Calculated properties

Task: estimate the PBE result for a (001) film of NiO (about 8 Å thick) (remark: not the ground state).
Answer: lattice parameter a 2.979 Å, average nearest-neighbor distance 2.082 Å and distance between the outermost atomic planes 6.349 Å